{"formula": "EtCOOH adsorbed on Ru(0001), with a quarter layer of O in hcp hollows (2×2)", "case": "molecular adsorbate, areal density 0.99 nm⁻²", "xc": "r2SCAN+rVV10", "shortest O-Ru bond length between adsorbate and surface [angstrom]": 2.12, "shortest H···acceptor distance in an O-H···O hydrogen bond from the adsorbate [angstrom]": 1.62, "largest C-O bond length change, adsorbed minus free molecule [angstrom]": -0.050, "largest O-H bond length change, adsorbed minus free molecule [angstrom]": 0.035}